Crystal & Space group & Method & Cohesive energy with SOC [eV atom⁻¹] \\
\hline
trigonal WAlYO6 & P-31c, #163 & r²SCAN & 6.66 \\
monoclinic K3OsO6H2 & P2_1/m, #11 & r²SCAN & 4.16 \\